r2SCAN run on SrPtGe₃ (space group I4mm), (001) facet, terminated by a half-occupied layer of Sr over Ge and, on the other side, terminated by a half-occupied layer of Sr over Pt finished: mean surface energy = 1.07 J/m², mean tensile surface stress averaged over directions = 0.0 N/m
r2SCAN run on sodium monouranate (space group Pbam), (010) facet, terminated by NaO over O finished: outer atoms move out from slab middle (O) = -0.10 Å, outer atoms move out from slab middle (Na) = -0.24 Å